{"formula": "MnFeB2", "sg": "Imm2", "xc": "r²SCAN", "volume [Å³/atom]": 8.3}